{"compound": "decomposition of surface-bound C₂H₄ to 2 surface-bound CH₂ fragments on aluminum/nickel-terminated NiAl(110)", "method": "RPBE//rev-vdW-DF2", "transition-state energy relative to the gas-phase reactant [eV]": 1.61}
{"compound": "the reaction Ru(tmm)(CO)3* → Ru(tmm)(CO)2* + CO* on Ru(0001) precovered with 10.1 O per nm²", "system": "1.59 nm² cell, tmm: trimethylenemethane", "method": "RPBE//rev-vdW-DF2", "transition-state energy relative to the gas-phase reactant [eV]": 1.45}
{"compound": "dissociation of adsorbed Mo(C₆H₆)₂ into adsorbed Mo(C₆H₆) and C₆H₆ on the Si-terminated (112) surface of tetragonal MoSi₂", "method": "RPBE//rev-vdW-DF2", "remark": "the path may rise further; only an estimate, as no saddle converged", "transition-state energy relative to the gas-phase reactant [eV]": 2.18}
{"compound": "reaction Mo(PhEt)2* → Mo(cyclo[C(CHCH3)CHCHCHCHCH])(PhEt)* + H* on Mo(110) precovered with 0.6 PhEt per nm²", "system": "1.75 nm² cell, PhEt: ethylbenzene", "method": "rev-vdW-DF2", "remark": "this method missed its lab check on clean surfaces' barriers; any barrier to entering the layer is left out", "transition-state energy relative to the gas-phase reactant [eV]": -1.71}
{"compound": "Cl atom transfer from adsorbed SiH₃Cl to the Si-terminated C54-TiSi₂(111) surface, leaving SiH₃*", "method": "RPBE//rev-vdW-DF2", "transition-state energy relative to the gas-phase reactant [eV]": 0.63}
{"compound": "the reaction NbCp(CO)4* → Nb(cyclo[CCHCHCHCH])(CO)4* + H* on Si-terminated NbSi2(10-12) precovered with 15.6 Nb per nm²", "system": "2.05 nm² cell", "method": "r2SCAN+rVV10//rev-vdW-DF2", "remark": "the same calculation in rev-vdW-DF2 missed its lab check on clean surfaces' barriers; the barrier may be too high, as the path starts above the reactants' lowest state", "transition-state energy relative to the gas-phase reactant [eV]": -7.63}
{"compound": "Si₃H₈* → SiH₃SiH₂* + SiH₃* on TiSi(210) (Si-term., b < c < a)", "method": "r2SCAN+rVV10//rev-vdW-DF2", "remark": "the same calculation in rev-vdW-DF2 missed its lab check; it probably has a faster way to split", "transition-state energy relative to the gas-phase reactant [eV]": -2.21}
{"compound": "the reaction iPr-dad* → CH3CH(CH3)NCHCHNC(CH3)CH3* + H* on Ni/Si-terminated NiSi(111)", "system": "iPr-dad: 1,4-diisopropyl-1,4-diazabutadiene", "method": "rev-vdW-DF2", "remark": "this method missed its lab check", "transition-state energy relative to the gas-phase reactant [eV]": -2.14}
{"compound": "Al(CH₃)₂I* → Al(CH₃)I* + CH₃* step on the Al-terminated (110) facet of γ-TiAl", "method": "optB88-vdW//rev-vdW-DF2", "remark": "the same calculation in rev-vdW-DF2 missed its lab check; a reactant or product has no intact minimum", "transition-state energy relative to the gas-phase reactant [eV]": -1.36}
{"compound": "the reaction SiCl3CH3* → SiCl2CH3* + Cl* on Si-terminated tetragonal WSi2(112)", "method": "RPBE//rev-vdW-DF2", "transition-state energy relative to the gas-phase reactant [eV]": 1.16}
{"compound": "reaction HI* → H* + I* on Al-terminated θ-CuAl2(001) precovered with 10.9 F per nm²", "system": "slab area 1.46 × 10⁻¹⁴ cm² per cell", "method": "RPBE//rev-vdW-DF2", "remark": "the layer has a lower arrangement that the search missed; the surface itself rearranges; counts from the reactant's rearranged layer; the top may be too high, as its layer is in a higher form than the reactant's; the search may have missed a lower arrangement of the layer; may include a further rebuilding of the surface; any barrier to entering the layer is left out; only an estimate, as no saddle converged", "transition-state energy relative to the gas-phase reactant [eV]": 0.52}
{"compound": "*SiCl₃I → *SiCl₂I + *Cl on TaSi₂(101̄2) (Si-terminated)", "method": "RPBE//rev-vdW-DF2", "transition-state energy relative to the gas-phase reactant [eV]": 0.95}